Computed values

According to r2SCAN meta-GGA, In$_{3}$Sb$_{2}$Te [P6$_{3}$/mmc, no. 194] (cell parameters taken from Sc$_{3}$Sb$_{2}$Te) has a mean density of states in a window of roughly ±0.4 eV centred on E$_{F}$ of 0.367 states/eV per atom.

According to DFT-LDA, MnRuZnGa [F-43m] (spins parallel) has a mean density of states in a window of roughly ±0.4 eV centred on E$_{F}$ of 0.554 states/eV per atom, a spin polarisation near the Fermi level of -32.61 % and a largest atomic spin magnetic moment of 2.871 μ_B.

At the HISS level, ZrPd$_{6}$Ga [Amm2, no. 38] shows a mean density of states in a window of roughly ±0.4 eV centred on E$_{F}$ of 0.185 states/eV per atom.

According to r²SCAN+rVV10, HfNbS$_{4}$ [P$\bar{3}$m1, no. 164] (ε = +2.4% along [1$\bar{1}$00], all other strain components zero) has a mean density of states in a window of roughly ±0.4 eV centred on E$_{F}$ of 0.355 states/eV per atom, an energy relative to the unstrained structure of 5.666 meV atom⁻¹ and a uniaxial tensile stress (negative in compression) of 3.578 GPa.

According to rVV10, HfVSn$_{2}$S$_{8}$ [P3m1, no. 156] (moments aligned ferromagnetically) has a mean density of states in a window of roughly ±0.4 eV centred on E$_{F}$ of 0.269 states/eV per atom, a spin polarisation near the Fermi level of 79.10 % and a largest atomic spin magnetic moment of 1.216 μ_B.

According to r²SCAN+D3(BJ), TiMo3SSe7 [Cm] (at 1 GPa) has a mean density of states in a window of roughly ±0.4 eV centred on E$_{F}$ of 0.311 states/eV per atom.

At the HISS level, Hf$_{2}$FeCo$_{3}$ [P6$_{3}$/mmc, no. 194] shows a mean density of states in a window of roughly ±0.4 eV centred on E$_{F}$ of 0.389 states/eV per atom, a spin polarisation near the Fermi level of 19.22 % and a largest atomic spin magnetic moment of 3.227 μ_B.

According to MS1, ordered Ti$_{3}$Te$_{0.5}$S$_{0.5}$ [Amm2, no. 38] (Amm2-ordered, unlike-pair fraction 0%) has a mean density of states in a window of roughly ±0.4 eV centred on E$_{F}$ of 0.812 states/eV per atom.

At the r2SCAN meta-GGA level, Ag$_{12}$Al$_{5}$Sn [P$\bar{6}$2m, no. 189] shows a mean density of states in a window of roughly ±0.4 eV centred on E$_{F}$ of 0.285 states/eV per atom.

According to DFT (PBEsol), Hf$_{4}$Nb$_{3}$C$_{6}$ [R$\bar{3}$m, no. 166] (cell parameters taken from Al$_{4}$Nb$_{3}$C$_{6}$) has a mean density of states in a window of roughly ±0.4 eV centred on E$_{F}$ of 0.432 states/eV per atom.

At the HLE17 level, In2AlAs3 [Cmcm] shows a mean density of states in a window of roughly ±0.4 eV centred on E$_{F}$ of 0.471 states/eV per atom.

At the vdW-DF-cx level, TaCu$_{6}$Al$_{5}$ [Cmmm, no. 65] (+0.8% isotropic strain within the (001) plane) shows a mean density of states in a window of roughly ±0.4 eV centred on E$_{F}$ of 0.394 states/eV per atom.

According to DFT (PBEsol), MgYPd$_{4}$SnPb [C2/m, no. 12] has a mean density of states in a window of roughly ±0.4 eV centred on E$_{F}$ of 0.421 states/eV per atom.

According to DFT (PBEsol), Zr2Nb2Ta4SiGe3 [I4mm] (-0.8% uniaxial strain along [001]) has a mean density of states in a window of roughly ±0.4 eV centred on E$_{F}$ of 0.470 states/eV per atom, an energy relative to the unstrained structure of 1.216 meV atom⁻¹ and a uniaxial tensile stress (negative in compression) of -2.689 GPa.

At the r2SCAN meta-GGA level, La$_{2}$Rh$_{4}$Si$_{4}$ON [P4/mmm, no. 123] shows a mean density of states in a window of roughly ±0.4 eV centred on E$_{F}$ of 0.367 states/eV per atom.

At the DFT (PBEsol) level, Nb$_{3}$W$_{4}$Mo [I4/mmm, no. 139] (under 5 GPa pressure) shows a mean density of states in a window of roughly ±0.4 eV centred on E$_{F}$ of 0.501 states/eV per atom.

According to DFT (PBEsol), Ca4PtAg [C2/c] (+2.4% biaxial strain in the (001) plane, other dimensions held) has a mean density of states in a window of roughly ±0.4 eV centred on E$_{F}$ of 0.655 states/eV per atom, an energy relative to the unstrained structure of 6.536 meV atom⁻¹ and a half-trace of the in-plane stress tensor (compression negative) of 1.624 GPa.

At the v2-sregTM level, TiMnCo$_{4}$Pb$_{2}$ [P4/nmm, no. 129] shows a mean density of states in a window of roughly ±0.4 eV centred on E$_{F}$ of 0.383 states/eV per atom, a spin polarisation near the Fermi level of 54.12 % and a largest atomic spin magnetic moment of 3.368 μ_B.

At the TM level, BaEu2Cu6Al3 [C2/m] (+1.2% biaxial strain in the (010) plane) shows a mean density of states in a window of roughly ±0.4 eV centred on E$_{F}$ of 1.517 states/eV per atom, a spin polarisation near the Fermi level of 65.58 % and a largest atomic spin magnetic moment of 6.454 μ_B.

According to OFR2, Cd2Al [Immm] has a mean density of states in a window of roughly ±0.4 eV centred on E$_{F}$ of 0.355 states/eV per atom.

At the DFT (PBEsol) level, Ru$_{2}$VO$_{6}$ [Cmmm, no. 65] shows a mean density of states in a window of roughly ±0.4 eV centred on E$_{F}$ of 0.549 states/eV per atom, a Hill shear modulus of 102.2 GPa, an aggregate Young's modulus Y (VRH) of 272.9 GPa, an energy difference ΔE with respect to the P42/mnm ordered configuration of 1.376 meV atom⁻¹, a Poisson's ratio ν$_{H}$ in the Hill approximation of 0.335 and a polycrystalline longitudinal sound velocity of 8.008 km/s.

At the r2SCAN meta-GGA level, Zr7TaSi8 [Cm] shows a mean density of states in a window of roughly ±0.4 eV centred on E$_{F}$ of 0.324 states/eV per atom.

At the DFT (PBEsol) level, Al$_{4}$Zr$_{2}$C$_{5}$ [R$\bar{3}$m, no. 166] (+0.75% isotropic strain within the (10$\bar{1}$0) plane) shows a mean density of states in a window of roughly ±0.4 eV centred on E$_{F}$ of 0.174 states/eV per atom, an energy relative to the unstrained structure of 1.615 meV atom⁻¹ and a half-trace of the in-plane stress tensor (compression negative) of 2.961 GPa.

At the DFT (PBEsol) level, V4CdO10 [Amm2] (+1.5% uniaxial strain along [001]) shows a mean density of states in a window of roughly ±0.4 eV centred on E$_{F}$ of 0.243 states/eV per atom, a spin polarisation near the Fermi level of 83.33 %, a largest atomic spin magnetic moment of 0.546 μ_B, an energy relative to the unstrained structure of 0.487 meV atom⁻¹ and a uniaxial tensile stress (negative in compression) of 0.747 GPa.